DFT results

Crystal, Space group, Case, Theory, Result
LaNiGe3, I4mm, "(101) surface, NM calculation", r2SCAN, surface energy 1.11 J/m2
La2OSe2, P21/c, -, r2SCAN, mass density 5.66 g/cm³; cohesive energy per atom 5.98 eV per atom
AuGaF8, P-1, -, r²SCAN+rVV10, bulk modulus 26 GPa
TiMnIr2, Fm-3m, -, r2SCAN, maximum local magnetic moment 3.95 μB; volume magnetization μ0M 0.99 T; magnitude of the spin polarisation P at the Fermi energy 22 %; energy of the lowest non-ferromagnetic order relative to the ferromagnetic state 66.3 meV per magnetic atom